First-principles data

formula  symmetry  case  functional  remark  density of states within about 0.2 eV of the Fermi energy [states/eV per atom]
BaPdIn(001)  C2/m  5.7 Å film  PBEsol  doubtful  0.679
Rh2PdZn3(101)  P4/mmm  11.3 Å film  r²SCAN  -  0.472